Q: What does r2SCAN+rVV10 give for monoclinic K₂Ti₄O₉ [C2/m]?
A: The shear modulus is 41 GPa and the Young's modulus is 106 GPa.

Task: estimate the RPBE result for the (0001) surface of hexagonal MnNb₄S₈ [P6₃/mmc] (remark: on (0001), next to Mn).
Answer: barrier to splitting adsorbed CO2 in RPBE 1.69 eV, barrier to splitting gaseous CO2 in RPBE 1.447 eV, energy of CO2's fragments side by side in RPBE 1.09 eV and transition-state energy for splitting CO2 in RPBE 1.45 eV

Q: What does RPBE give for orthorhombic Y₂Cu₂Pb [Cmmm] (remark: −2.21 eV and −2.06 eV on other faces)?
A: The adsorption energy of O by RPBE is -1.94 eV.

Q: What does r²SCAN give for Ruddlesden–Popper K₂SrTa₂O₇?
A: The electronic permittivity by r2SCAN is 3.84.

Task: estimate the r²SCAN result for the (110) surface of orthorhombic LiNiMnO₄ [Imma].
Answer: surface energy 1.19 J/m2

Task: estimate the the study of adsorption in HSE06+D4 (starting from r2SCAN's structures) result for the (001) surface of monoclinic GaNbO₄ [C2/m].
Answer: adsorption energy of OH by HSE06+D4 1.92 eV

Q: What does r2SCAN+D4 give for rhombohedral Sc₂TeI₂ [R-3m]?
A: The shear modulus is 11 GPa and the Young's modulus is 29 GPa.

Task: estimate the r²SCAN result for tetragonal MnCo₂Ga₄ [P4/mmm].
Answer: lead of the lowest order, collinear or not, over parallel spins 2 meV per magnetic atom